Simulation summary

* free-standing (100) slab of monoclinic (P21/c) HfO2 with 6 cation layers, H2O uptake: 4 per 27 Å² per face: HSE06 on r2SCAN+rVV10 geometries (remark: not checked against measurements; some molecules are loosely bound and turn easily; sensitive to the arrangement of H) abs. face-to-face vacuum-level offset 0.01 eV, ΔIP vs. bare film (bulk VBM reference, mean of both surfaces) -0.14 eV
* a free-standing (011) film of 8 cation layers cut from monoclinic (P21/c) ZrO2, with 3 H2O taken up on each face per 38 Å² cell: r2SCAN on r2SCAN+rVV10 geometries (remark: not checked against measurements; sensitive to the arrangement of H) abs. face-to-face vacuum-level offset 0.00 eV
* slab model of the tetragonal Hf0.5Zr0.5O2 (112) surface (P42/nmc, free-standing, 8 cation layers), indices in the a, b, c = 3.6, 3.6, 5.2 Å setting, Hf/Zr alternating plane by plane, after adsorption of 1 HF per side per 37 Å² cell: HSE06 on r2SCAN+rVV10 geometries (remark: not checked against measurements; it may have no barrier to the lower form; sensitive to the arrangement of H; only metastable) abs. face-to-face vacuum-level offset 0.11 eV